DFT results

Compound  Space group  Theory  Calculated Eg (mBJ) [eV]
barium beryllium phosphide Ba₂Be₂P₃  C2/m  mBJ  0.00